Computed values

Compound  Symmetry  Functional  Formation energy per atom [eV per atom]
trigonal CaMgMnN2  P-3m1, trigonal  r2SCAN  -0.9